Formula & Space group & Case & Theory & Remark & Result \\
\hline
O vacancy in the near-interface region of SiO₂ on polar-face GaN & - & interface 2 between GaN (N face, (0001̄)) and amorphous SiO₂, 5.9 Å into the SiO₂, 2 Si nearest neighbours & HSE06 hybrid DFT & one site in one model; this method missed its lab check & a_iso (29Si, atom with the most spin, q = +1) -1284.6 MHz \\
Si(001)-2×1 with adsorbed H on all spectator sites & - & band of the antisymmetric Si-H stretch of SiH3 bonded to Ge (2 modes per cell) at the reacting site after the step Si2H6(g) → SiH3* + SiH3* (at the two atoms of one dimer (bare Si and bare Ge)), slab model with a cell area of 2.4 nm² & DFT (PBEsol) & not checked against measurements; the product may have lower forms; rough, from few k-points & in-plane IR intensity per cell (x + y) 140 km/mol \\
Mo3Si & Pm-3n & Mo on Si's site & r²SCAN + defect scattering theory & not checked against measurements & residual resistivity per atomic percent in the dilute limit 23.5 μΩ cm per at.% \\
amorphous oxide of Ga and Zn in the atomic ratio 5:1 & - & O atom (bonded to 3 Ga; 3.29 Å from the defect) at an O vacancy (charge 0; the missing O was bonded to 3 Ga; nearest metals Ga at 1.6 Å, Ga at 1.6 Å, Ga at 2.3 Å, Ga at 3.3 Å and Ga at 3.7 Å) & r2SCAN meta-GGA & such values missed their lab check; a learned potential made the glass & C_Q(¹⁷O) 6.32 MHz; η_Q 0.28 \\
the gas-phase dissociation RuMe(CO)2⁻ → RuMe(CO)⁻ + CO & - & - & ωB97M-V//ωB97X-D3(BJ) & not checked against measurements; unsure, as CCSD(T) disagrees; a ground state's spin is unsure & ΔE of dissociation at 0 K 2.17 eV \\
single Co atom on free-standing graphene with a six-atom vacancy (one ring removed) whose 6 edge atoms are substituted by N & - & - & RPBE on r²SCAN+rVV10 geometries & the same calculation in r2SCAN+rVV10 missed its lab check & depth of the deepest binding site below the free-atom energy (positive if bound) 3.65 eV; energy of the most strongly bound site measured from the adatom state on the pristine sheet -3.51 eV \\
electron-impact dissociative attachment of CH₂ gas forming CH and H⁻ & - & - & r²SCAN-D4//ωB97X-D3(BJ) & not checked against measurements & thermodynamic threshold energy at 0 K 4.01 eV \\
breaking of the silicon-silicon bond in SiH₂(OH)-Si(SiH₃)₃ (a molecular model of silicon) by the OH⁻ ion in water & - & 3 added explicit waters, c(etchant) = 1 mol/L, along the associative path & ωB97M-V/SMD//B3LYP-D4 & this method missed its lab check & gas-phase electronic contribution to the activation free energy at 25 °C 32.3 kJ/mol; continuum solvation component of the Gibbs free energy barrier at 25 °C 19.7 kJ/mol; ZPE part of the Gibbs barrier (25 °C) -2.2 kJ/mol; ΔH_therm contribution to ΔG‡(25 °C) -5.7 kJ/mol; -TΔS term in the Gibbs free energy barrier at 25 °C 15.1 kJ/mol \\
Mo–(cyclic C(CHCH₃)CHCHCHCHCH) fragment on the Mo(111) surface & - & - & rev-vdW-DF2 & this method missed its lab check & formation energy, ΔE_form, using solid Mo, CH₄ gas and H₂ gas as references 5.47 eV \\
hydroxylated monoclinic ZrO2(-111), with 4.5 bridging OH per nm² & - & reaction C5H7O2* + H* → Hacac at a full inhibitor layer of acetylacetone (enol) (bound by Hacac + OH* → C5H7O2* + H2O; 3.0 per nm²), 1.33 nm² cell & HSE06-D3(BJ)//r²SCAN+rVV10 & r2SCAN+rVV10 missed its lab check on layers' densities and losses & ΔE_rxn to the separated products 2.32 eV \\
GaAs (F-43m) with Te on 3.7% of the As sites (8.1×10²⁰ cm⁻³) & - & periodic array of neutral dopants, at the undoped r2SCAN lattice, no spin-orbit coupling & LAK on r²SCAN geometries & the same calculation in HSE06 missed its lab check; the sampled k-points may miss some valleys & Fermi level with the valence band maximum set to zero 2.023 eV; absorption-edge blueshift 0.652 eV; electron effective mass from the plasma frequency 0.217 m0; unscreened plasma energy ħω_p 2.27 eV \\
gaseous SiH3(iPr-amd) & - & name: (N,N'-diisopropylacetamidinato)silane & B2GP-PLYP-D3(BJ)//ωB97X-D3(BJ) & not checked against measurements; the ion is at best metastable; a dipole-bound anion wouldn't show in this basis & adiabatic electron affinity -0.82 eV \\